First-principles data

r2SCAN+rVV10 gives MnAsTe4 in P2/m a shear modulus of 11.0 GPa, a Young's modulus of 29.7 GPa, a Poisson ratio of 0.35, a density of 6.40 g/cm³, a hydrostatic bulk modulus of 29.6 GPa and a universal anisotropy index of 2.3.
r²SCAN predicts that RbRh(SO4)2 in C2/m has a nearest neighbours (S–O) of 1.45 Å, a nearest neighbours (Rh–O) of 2.02 Å and a nearest neighbours (Rb–O) of 2.96 Å.
r²SCAN predicts that CaYZn3 in Cmcm has an interband ε2 (0.5 eV) of 97, an interband ε2 (0.75 eV) of 39, an interband ε2 (1 eV) of 29, an interband ε2 (1.25 eV) of 21, an interband ε2 (1.5 eV) of 16 and an interband ε2 (2 eV) of 9.0.
r²SCAN gives Ti3Au4Al in I4/mmm a field gradient Vzz (Al) of 1.43 ×10²¹ V/m², a field gradient's asymmetry (Al) of 0.00, a quadrupole coupling size (Al) of 5.08 MHz and a highest NQR line (Al) of 1.52 MHz.
r²SCAN gives TeO3 in Pna2_1 an energy above hull of 61 meV/atom, a cohesive energy of 3.57 eV/atom, a density of 6.05 g/cm³ and a formation energy with spin-orbit coupling of -0.853 eV/atom. Measurements on TeO3 (R-3c) find a formation enthalpy of -348 kJ/mol, or -0.902 eV/atom (298 K). Measurements on TeO3 (α) find a density of 5.07 g/cm³.
r²SCAN predicts that ScRu2Sn2 in Pmmn has a mean Bader basin volume (Sc) of 10.8 Å³, a mean Bader basin volume (Ru) of 21.3 Å³ and a mean Bader basin volume (Sn) of 21.1 Å³.
r²SCAN predicts that KTlW2O8 in C2/c has an energy above hull of 0.0 meV/atom, a cohesive energy of 5.51 eV/atom, a density of 7.72 g/cm³ and a formation energy with spin-orbit coupling of -2.028 eV/atom.
r²SCAN predicts that V2Al5Ge5 in Cmcm has a shear modulus of 72.1 GPa, a Young's modulus of 176 GPa, a Poisson ratio of 0.22, a density of 5.07 g/cm³, a hydrostatic bulk modulus of 105 GPa and a universal anisotropy index of 0.18.
r²SCAN predicts that CuInTiSe3 in Cmcm has an elastic constant (C44) of 9.8 GPa, an elastic constant (C55) of 28.9 GPa and an elastic constant (C66) of 24.9 GPa.
r²SCAN gives Ni5Al3 in Cmmm a bulk modulus of 188 GPa.
r²SCAN predicts that CaPt3Al2 in P6/mmm (remark: metallic, and in good metals electrons carry most of the heat) has a bulk over shear modulus of 1.81, a longitudinal sound speed of 4.89 km/s, a transverse sound speed of 2.76 km/s, a mean sound speed of 3.07 km/s, a Debye temperature of 351 K and a minimum lattice thermal conductivity of 0.86 W/(m K).
r2SCAN+U shifted to the HSE06 gap predicts that SrCo6O11 in P6_3/mmc has a refractive index at long wavelengths of 3.12, an electronic permittivity of 9.76, a refractive index at 589 nm of 3.82, a birefringence at long wavelengths of 0.137, a birefringence at 589 nm of 0.028 and an onset of direct absorption at 1 per μm of 1.31 eV.
r2SCAN+rVV10 gives Sr3Au2Zn2Sb4 in P-3m1 a colour CIELAB (L*) of 76, a colour CIELAB (a*) of -3, a colour CIELAB (b*) of 4 and a colour CIELAB (C*) of 5.
r²SCAN predicts that ordered Mg0.5Zn0.5 in Pnma has a mean Bader basin volume (Mg) of 7.0 Å³ and a mean Bader basin volume (Zn) of 28.4 Å³.
r²SCAN gives KSi2P3 in C2/c a mean electron effective mass of 0.35 electron masses.
r2SCAN+U predicts that CoV5(PO4)6 in P1 has an energy above hull of 63 meV/atom and a density of 3.43 g/cm³.